Simulation summary

## amorphous indium-gallium oxide (1:5 In:Ga), Ga atom (neighbours O at 1.77, 1.87, 1.88 and 2.06 Å; nearest metal Ga at 2.95 Å; 2.31 Å from the defect) at an O vacancy (charge +2; the missing O was bonded to 1 In and 2 Ga; nearest metals Ga at 2.1 Å, Ga at 2.3 Å, In at 2.4 Å, Ga at 3.1 Å and Ga at 3.2 Å)
HSE06 ΔSCF on r2SCAN geometries results
remark: not checked against measurements; a learned potential made the glass; includes a lasting rearrangement of the glass; without the cell's charged background, about 0.2 eV higher per unit of positive charge
Ga 2p chemical shift in binding energy, referenced to the average of all Ga sites in the defect-free film: 0.08 eV

## amorphous gallium-zinc oxide (5:1 Ga:Zn), Ga atom (with a share of the trapped electrons; neighbours O at 1.87, 1.91 and 1.97 Å; nearest metal Ga at 2.40 Å; 1.56 Å from the defect) at an O vacancy holding one H (charge -1; as H on metal; the missing O was bonded to 3 Ga; nearest metals Ga at 1.6 Å, Ga at 1.7 Å, Ga at 2.1 Å, Ga at 3.2 Å and Ga at 3.6 Å)
LAK ΔSCF on r2SCAN geometries results
remark: not checked against measurements; a learned potential made the glass; metals trap two of the electrons; without the cell's charged background, about 0.2 eV higher per unit of positive charge
Ga 2p chemical shift in binding energy, referenced to the average of all Ga sites in the defect-free film: -0.28 eV

## amorphous In-Ga-Zn-O (In:Ga:Zn = 1:2:1), Ga atom (with a share of the trapped electrons; neighbours O at 1.83, 1.83 and 1.96 Å; nearest metal In at 2.63 Å; 1.67 Å from the defect) at an O vacancy with one H 3.9 Å away (charge -1; as H on metal; the missing O was bonded to 1 In and 2 Ga; the metals nearest to the vacant site are In at 1.4 Å, Ga at 1.7 Å, Zn at 2.2 Å, Ga at 2.8 Å and Zn at 3.6 Å)
r2SCAN ΔSCF results
remark: not checked against measurements; a learned potential made the glass; metals trap two of the electrons, and in HSE06 such forms are almost never as stable as charge +1; without the cell's charged background, about 0.2 eV higher per unit of positive charge
Ga 2p chemical shift in binding energy, referenced to the average of all Ga sites in the defect-free film: -0.50 eV

## Al$_{2}$O$_{3}$/GaN(0001), Ga atom (bonded to 3 N at 1.85 to 1.87 Å; 2.4 Å from the defect's centre; 1.8 Å into the GaN from the interface at the N face (000-1) of GaN) at an N vacancy (charge +3; 0.9 Å into the GaN from the interface at the N face (000-1) of GaN) in a stack
r2SCAN ΔSCF on HSE06 geometries results
remark: atoms' shifts narrowly missed their lab check; one small model of the interface; the glass has partly ordered; a final state kept from drawing electrons into an empty level
Ga 2p core-level shift relative to the mean binding energy inside defect-free GaN: 1.97 eV